monoclinic Cr₂GaNaO₈ (space group No. 12); HSE06; calculated Eg^dir: 3.761 eV
trigonal antimony telluride (space group No. 164), uniaxially strained by +1% along [1-100]; M05-2X; calculated Eg^dir: 2.561 eV
monoclinic Pb₅S₂I₆ (space group No. 12); SCAN; calculated Eg^dir: 2.000 eV; vs observed: optical gap = 2.0 eV (approximate value, reflection spectra)
BaCdBiF (space group P4/nmm); BLYP; calculated Eg^dir: 0.146 eV
silver fluoride, freestanding sheet, in-plane εxx = εyy = +2%; HSE06; calculated Eg^dir: 3.326 eV
trigonal ZnCd₂Te₃ (space group No. 156); revPBE0; calculated Eg^dir: 2.416 eV
hexagonal Cd₃S₂Se (space group No. 186), at 2 GPa; GW (G0W0@r²SCAN); calculated Eg^dir: 1.931 eV; median photon energy of the optical transitions: 6.727 eV
C6NH6Br3 (space group P21/m); vdW-DF-cx; calculated Eg^dir: 3.485 eV
ReO3-type scandium fluoride, uniaxially strained by -3% along [110]; HSE06; calculated Eg^dir: 9.201 eV
hexagonal rubidium hexafluoromanganate(IV), ferromagnetic (0001) planes stacked antiferromagnetically; LDA+U; calculated Eg^dir: 3.580 eV
orthorhombic Ga₂Fe (space group No. 70); r²SCAN+rVV10; calculated Eg^dir: 0.711 eV
Ga7AlTe3Se5 (space group P3m1), -0.75% biaxial strain in the (0001) plane; rev-vdW-DF2; calculated Eg^dir: 0.521 eV
C10H9BrClNO2 (space group P21), at 2 GPa; rVV10; calculated Eg^dir: 3.611 eV
Na5PO4Te (space group P4/nmm); PBEsol; calculated Eg^dir: 2.750 eV
monoclinic ordered Sn₀.₅Ge₀.₅S₀.₅Se₁.₅ (space group No. 11), under biaxial strain of +3% in the (100) plane; LDA; calculated Eg^dir: 0.457 eV
triclinic C₇H₅Br₂NO₂ (space group No. 2), uniaxially strained by +3% along [001]; r²SCAN+SOC; calculated Eg^dir: 2.979 eV